* rhombohedral ordered Zn0.25Cd0.75Se2 [R-3]: MACE-MPA-0 (machine-learned potential) isotropic shear modulus μ (Hill approximation) 17.75 GPa, Hill-averaged Young's modulus 47.74 GPa, ω_max(Γ) of the simulation cell 249.2 cm-1, energy relative to the composition-weighted average of CdSe2 and ZnSe2 in their Pa-3 forms 3.090 meV atom⁻¹, Voigt-Reuss-Hill Poisson ratio ν_VRH 0.345, longitudinal wave speed cL in a polycrystal 3.603 km s⁻¹
* tetragonal Ti2Ga5 [P4/mbm]: r²SCAN DOS near EF (about ±0.4 eV) 0.511 states/eV per atom